Calculated properties

GaP (gallium(III) phosphide), Te-Zn pair (TeP–ZnGa), minimum-energy configuration at every charge state by r2SCAN (remark: not checked against measurements) → lowest eigenvalue of the elastic dipole tensor in charge state 0 (positive for lattice expansion) 7.1 eV, middle principal value of the elastic dipole tensor Pij at q = 0 (positive = expands the crystal) 8.0 eV, elastic dipole tensor, max. principal value (q = 0, > 0 for expansion) 8.0 eV
HfF4(100), ligand transfer F* + TiCl4 → Cl* + TiFCl3, which hands Cl to a top Hf atom (originally bonded to 6 F; already with 1 Cl in place of as many F), 1.52 nm² cell by r²SCAN+rVV10 (remark: not checked against measurements) → initial-state adsorption energy E_ads (negative values indicate binding) -0.93 eV, reaction energy from the separated reactants to the separated products 0.28 eV, final-state energy before desorption, relative to the separated reactants -0.37 eV, desorption energy of the volatile product 0.64 eV
N vacancy near the interface of SiO2 on Si3N4 (model 2), 0.4 Å deep in a-SiO2 from interface 2, bonded to 3 Si, for EF at the valence band edge of a-Si3N4 and N2 molecules as the reservoir by HSE06 (remark: one site in one model; includes a wider rearrangement of the stack; the defect moves or rebonds away from this site; not checked against measurements) → formation energy, charge state +1 0.89 eV
amorphous Ga-Zn oxide (Ga:Zn = 1:1), 11 O atoms (those within 4 Å of the defect) at an O vacancy (charge 0; the missing O was bonded to 2 Ga and 2 Zn; nearest metals Ga at 1.2 Å, Ga at 1.6 Å, Zn at 2.4 Å, Zn at 2.4 Å and Zn at 3.4 Å) by r2SCAN (remark: not checked against measurements; a learned potential made the glass) → average initial-state O 1s BE shift vs. the same atoms in the defect-free cell 0.03 eV
SiCl4* → SiCl3* + Cl* on the Si-terminated C54 TiSi2(111) surface with 10.3 Cl/nm² preadsorbed, periodic surface cell of 1.36 square nanometres by rev-vdW-DF2 (remark: this method missed its lab check on clean surfaces' barriers; the surface itself rearranges; the layer rearranges into a lower form than its reference; an adsorbed state may be short-lived; the layer has a lower arrangement that the search missed; the barrier may be too high, as the path starts above the reactants' lowest state; counts from the reactant's rearranged layer; the top may be too high, as its layer is in a higher form than the reactant's; may include a further rebuilding of the surface; the barrier may be too low, as DFT didn't follow the whole path) → transition-state energy relative to the adsorbed reactant 2.13 eV
amorphous indium zinc oxide with an atomic In:Zn ratio of 5:1, O atom (bonded to 3 In; 3.52 Å from the defect) at an O vacancy holding one H (charge +1; as H on metal; the missing O was bonded to 3 In; nearest metals In at 2.0 Å, In at 2.0 Å, In at 2.2 Å, Zn at 3.3 Å and In at 3.6 Å) by HSE06 on r²SCAN geometries (remark: such values missed their lab check; a learned potential made the glass) → C_Q (e²qQ/h) of ¹⁷O 3.68 MHz
adsorbed CF2 on Si(111):OH with every surface Si site bearing one OH, coverage 0.87 per nm², reacted: its C on 2 Si, inserted into a surface bond, and in the surface 1 Si-Si bond opened by rev-vdW-DF2//r²SCAN+rVV10 (remark: not checked against measurements; an idealized termination; other products may be lower) → reactive adsorption energy from the gas (negative if exothermic) -1.49 eV
Mo(110)-(2×1)-O with O in threefold hollows at half-monolayer coverage, gain peak (mostly the wag of NH2 bonded to Mo and N) in the infrared difference spectrum (after less before, reacting groups only, field normal to the surface, 20 cm-1 line width) of the step N2H4 → NHNH2* + H* (N2H4 dissociates at a bond to H), slab model with a cell area of 1.1 nm² by r²SCAN+rVV10 (remark: not checked against measurements; the product may have lower forms) → infrared intensity per cell of a single line as high as the gain peak 19 km/mol
amorphous Ga2O3, O atom (bonded to 3 Ga at 1.89 to 1.97 Å), quenched structure 7, no defects by r2SCAN (remark: such values missed their lab check; a learned potential made the glass) → C_Q (e²qQ/h) of ¹⁷O -5.92 MHz, EFG tensor asymmetry 0.78
AlH2I(a) → AlH2(a) + I(a) on the Al-terminated (10-11) face of Ni2Al3 by r²SCAN+rVV10//rev-vdW-DF2 (remark: the same calculation in rev-vdW-DF2 missed its lab check) → transition-state energy relative to the adsorbed reactant 0.16 eV, transition-state energy referenced to the vapor-phase reactant -2.51 eV
rock salt-type ZnS:Mg (25% of cations), zero pressure, one Zn36Mg12S48 SQS by LDA (remark: not checked against measurements) → a lattice parameter 5.015 Å
amorphous 1:3:6 indium-gallium-zinc oxide, In atom (bonded to 5 O; 2.87 Å from the defect) at an O vacancy holding two H (charge 0; as two H on metals; the missing O was bonded to 3 In and 1 Zn; nearest metals Zn at 2.3 Å, In at 2.3 Å, In at 2.4 Å, In at 2.5 Å and In at 3.0 Å) by r2SCAN (remark: such values missed their lab check, which had only other elements; a learned potential made the glass) → ¹¹⁵In C_Q 143 MHz, EFG tensor asymmetry 0.71
reaction CH3CH2I* → CH2CH2I* + H* on Ru(0001) precovered with 1.3 DMPD per nm², 1.59 nm² cell, dmpd: 2,4-dimethylpentadienyl by rev-vdW-DF2 (remark: this method missed its lab check on clean surfaces' barriers; the saddle is mainly another motion than the bond's breaking; a reactant or product has no intact minimum; the clean surface's cell may differ in width; the clean surface's value is doubtful; further bonds break past the saddle) → change in transition-state energy from the clean surface, with both energies relative to the gas 0.21 eV
bare Co(0001), reaction WF5* → WF4* + F* (further dissociation; following WF6 → WF5* + F*; the grafted W is bonded to five Co of the surface), 0.84 nm² cell by r²SCAN+rVV10 → R(W-F) in the transition-state geometry, bond broken 2.53 Å, lower bound on the imaginary frequency of the transition state 121 cm^-1
β-Si3N4(0001) with 6.0 NH2 and 6.0 NH per nm², C atom (in C4FeO4; bonded to O and Fe; one of 4 alike) of the adsorbed product of the step Fe(CO)5 → Fe(CO)4* + CO, coverage 0.67 per nm² by r²SCAN ΔSCF on r²SCAN+rVV10 geometries (remark: not checked against measurements; the product may have lower forms) → initial-state part of the C 1s shift (relative to C bonded to O and Fe in gaseous Fe(CO)5, a mean over 5 such atoms) -2.00 eV
amorphous In-Ga-Zn oxide (In:Ga:Zn = 1:1:2), O atom (neighbours Ga at 1.81 Å (which has 4 O), Ga at 1.89 Å (4 O), Zn at 1.95 Å (4 O); 3.24 Å from the defect) at an O vacancy with one H 2.4 Å away (charge -1; as H on metal; the missing O was bonded to 1 In, 1 Ga and 2 Zn; the metals nearest to the vacant site are Zn at 1.5 Å, Zn at 1.6 Å, In at 2.0 Å, Ga at 3.0 Å and Ga at 3.6 Å) by r2SCAN (remark: such values missed their lab check; a learned potential made the glass; it may ionize in a larger cell; metals trap two of the electrons, and in HSE06 such forms are almost never as stable as charge +1; includes a lasting rearrangement of the glass; the sign means little, as η is near 1) → C_Q (e²qQ/h) of ¹⁷O -4.47 MHz, EFG tensor asymmetry 0.98
amorphous In-Ga oxide (In:Ga = 1:5), O atom (bonded to 3 Ga; 2.76 Å from the defect) at an O vacancy (charge 0; the missing O was bonded to 4 Ga; nearest metals Ga at 1.5 Å, Ga at 2.0 Å, Ga at 2.3 Å, Ga at 2.4 Å and Ga at 3.3 Å) by LAK on r²SCAN geometries (remark: such values missed their lab check; a learned potential made the glass; the sign means little, as η is near 1) → C_Q (e²qQ/h) of ¹⁷O 4.21 MHz
bare Cu(100) slab, Cl atom (in Cl2HSi; bonded to Si) of reacted SiHCl3 (split into Cl2HSi (on Cu) and Cl (on Cu)), coverage = 0.99/nm2 by r²SCAN ΔSCF on r²SCAN+rVV10 geometries (remark: not checked against measurements; other products may be lower) → Cl 2p3/2 binding energy shift relative to Cl bonded to Si in gas-phase SiHCl3 (work function of the adsorbate-free surface added) -2.99 eV, Cl 2p3/2 BE shift, initial-state part (adsorbate-free surface WF added, reference: Cl bonded to Si in gas-phase SiHCl3) -0.47 eV, Cl 2p3/2 BE shift due to final-state effects, referenced to Cl bound to Si in SiHCl3 vapor (WF of the adsorbate-free surface added to the BE) -2.52 eV
TaB2 (tantalum diboride) (P6/mmm), F at a vacancy trap on the Ta sublattice, F coordination: 1 B, host B off-site by PBEsol on rescaled r²SCAN geometries (remark: not checked against measurements; the real crystal is probably full of vacancies, unlike this ideal one) → ZPE-uncorrected E_bind(F_i–vacancy) with attraction taken as positive 3.86 eV, energy released when the vacancy captures an interstitial F atom (positive if exothermic, with r²SCAN zero-point correction) 3.85 eV
F-43m GaSb host with bismuth incorporated at 3.12% of the antimony lattice positions (5.5×10²⁰ cm⁻³), r2SCAN+rVV10-optimized lattice of the undoped material, ordered uncharged dopants by r2SCAN (remark: not checked against measurements) → theoretical strain-induced band-gap shift (dopant lattice strain only) -0.023 eV
GaN (gallium(III) nitride), B-Mn pair (BGa–MnGa), charge 0, spin 2, about C1 symmetry, nucleus: B with 4 N at 1.62 to 1.68 Å, part of the defect, 3.14 Å from the atom with the most spin by r²SCAN on HSE06 geometries (remark: in a test radical the isotropic part was over 25% off the all-electron value) → ¹¹B isotropic HFCC 4.17 MHz, dipolar hyperfine coupling T of ¹¹B (A∥ = a_iso + 2T) 0.84 MHz
gaseous MoCl2(CO)2, name: dicarbonyldichloromolybdenum by G0W0@ωB97X-D3(BJ)//ωB97X-D3(BJ) (remark: not checked against measurements) → binding energy of occupied level 7 counted down from the HOMO, degenerate levels counted once 12.7 eV, binding energy of occupied level 8 counted down from the HOMO, degenerate levels counted once 13.2 eV, binding energy of occupied level 9 counted down from the HOMO, degenerate levels counted once 13.6 eV, binding energy of occupied level 10 counted down from the HOMO, degenerate levels counted once 15.9 eV, binding energy of occupied level 11 counted down from the HOMO, degenerate levels counted once 16.3 eV, binding energy of occupied level 12 counted down from the HOMO, degenerate levels counted once 16.8 eV
amorphous SiO2 with 4.1 OH per nm², reaction O-H* + O-GeI3* → (O)2GeI2* + HI (later ligand exchange; following O-H* + GeI4 → O-GeI3* + HI; the grafted Ge is bonded to one O of the surface), 1.45 nm² cell by transition-state theory on rev-vdW-DF2//r²SCAN+rVV10 (remark: r2SCAN+rVV10 missed its lab check on barriers; one patch of a glass that a learned potential made) → log10 k (k in s⁻¹) at 100 °C -6.9, log10 k (k in s⁻¹) at 200 °C -2.9, log10 k (k in s⁻¹) at 300 °C -0.3, log10 k (k in s⁻¹) at 400 °C 1.5
single Rh adatom at a close-packed step of Al(100) by transition-state theory on r²SCAN+rVV10 (remark: this method missed its lab check on barriers; the adatom is metastable, as it's lower once it enters or rearranges the surface; the prefactor is assumed, and may be tenfold off; only a scale, as the barrier is under 3 kT) → push-out rate per path for descending the step at 25 °C 2e+12 s⁻¹, push-out rate per path for descending the step at 100 °C 2e+12 s⁻¹, push-out rate per path for descending the step at 250 °C 2.1e+12 s⁻¹, push-out rate per path for descending the step at 400 °C 2.1e+12 s⁻¹